Computed values

## AlNi₂Ti₂Sb (I4̄2d)
r2SCAN results
Vzz at the Ti nucleus: -1.73 ×10²¹ V/m²
Ti quadrupolar asymmetry parameter ηQ: 0.94
unsigned quadrupole coupling constant (QCC) of Ti: 10.3 MHz
frequency of the uppermost Ti NQR line: 2.00 MHz
Vzz at the Ni nucleus: 3.48 ×10²¹ V/m²
Ni quadrupolar asymmetry parameter ηQ: 0.91